(010) MnGa2TeO8 surface [Cmmm], outermost layer 2 O, subsurface MnGa2TeO4, from the bulk band edges by HSE06 -> EA 5.8 eV
Hg0.371Zn0.629Te [F-43m], random alloy by r2SCAN+rVV10 -> mean nearest-neighbor Hg–Te bond distance 2.81 Å, mean nearest-neighbor Zn–Te bond distance 2.64 Å
diamond cubic Si, defect pair of substitutional Sn and substitutional C by r²SCAN -> binding energy of the complex for C_Si^{0} + Sn_Si^{0} ⇌ (C_Si-Sn_Si)^{0} (positive if bound) 0.33 eV
(01-12) Ca3WO6 surface [R-3], outermost layer CaO2, subsurface Ca by r²SCAN -> half the trace of the surface stress tensor (tensile positive) -0.4 N/m
(103) CaIr2Si2 surface [I4/mmm], outermost layer Ir, subsurface Si by r²SCAN -> work function Φ 4.1 eV
(001) Fe14CoAl surface [Cmmm], outermost layer 4 Fe, subsurface 4 Fe and 4 Fe by r²SCAN -> work function Φ 4.9 eV
Ni3PtSi4 [P21/m], dilute solid solution of phosphorus by r²SCAN (remark: it replaces Si) -> solution energy E_sol at solute saturation 0.54 eV, relaxation volume ΔV_rel 0.1 Å³ per solute atom
(011) Li3Sr2NbN4 surface [Pnnm], outermost layer Li, subsurface Li and N, from the bulk band edges by r²SCAN -> ionization potential (IP) 3.0 eV
(110) Cu3Au-type Pt3In surface, outermost layer a half layer of Pt, subsurface PtIn by r²SCAN -> work function Φ 4.7 eV
MnVTe4 [P2/m] by r2SCAN+rVV10 -> calculated band gap 0.0 eV
Cs2UO4 [I4/mmm], Cs migration by the vacancy mechanism, charge: 1, path: the easiest by HSE06 on a learned potential's paths -> migration energy 0.92 eV
(10-1) Ba4Cu2O7 surface [P21/c], outermost layer Ba, subsurface O, O and CuO, from the bulk band edges by HSE06 -> EA 2.1 eV
(210) Mg3CdS4 surface [P-43m], outermost layer a half layer of Mg, subsurface 2 S by r²SCAN -> calculated E_gap at the surface 2.73 eV
LaLu0.25Sc0.75O3 [Pnma], random alloy by r²SCAN -> formation enthalpy -3.8 eV atom⁻¹
AuAsSe [Pca21] by r2SCAN+rVV10 -> 1L electron affinity 3.89 eV, monolayer thickness excluding van der Waals radii 1.72 Å, center-to-center distance between adjacent layers in the bulk 4.04 Å, distance of closest approach between atoms of different layers 3.33 Å
Al4SiO8 [C2/m], (20-1) surface, ending in O over Al by r²SCAN -> out-of-plane displacement of outer oxygen atoms (positive away from the slab centre) 0.02 Å
(10-11) VB3 surface [R-3m], outermost layer B, subsurface B and B by r²SCAN -> work function Φ 5.7 eV
(01-12) Co2Sn3Te3 surface [R-3], outermost layer a half layer of Sn, subsurface 2 Te, from the bulk band edges by HSE06 -> ionization potential (IP) 5.0 eV
BaGe2P2 [P42mc], As on P's site, in the growth that favours it most by r2SCAN with HSE06 band edges -> formation energy with the Fermi level at midgap 0.07 eV
zinc blende GaN [F-43m], substitutional Si on the N site by r2SCAN with HSE06 band edges -> ε(+3/+1) − Ev 0.69 eV, Ec − ε(+3/+1) 2.32 eV
(31-1) Ca2Mn3O8 surface [C2/m], outermost layer 2 O, subsurface Mn, from the bulk band edges by HSE06 -> EA 4.0 eV
Sr2CuGaO3S [P4/nmm], substitutional F on the O site, 2c (0.25, 0.25, 0.57) by HSE06 -> ε(+1/0) − Ev 2.04 eV, donor ionization energy (+1/0) 0.02 eV
TmCu2Ge2 [I4/mmm], Cu diffusing interstitially, path: the easiest by r2SCAN on a learned potential's paths -> migration energy 0.29 eV
wurtzite BeO [P63mc], defect pair of substitutional F on the O site and substitutional F on the O site by PBE0 (remark: F_O–F_O(-3) may not be converged; F_O–F_O(-4) may not be converged; the host may rearrange around F_O–F_O(-4)) -> ε(−3/−4) − Ev 9.04 eV